DFT results

At the mBJ level, monoclinic MoO6Sr3 [C2/m] shows a computed bandgap of 3.17 eV.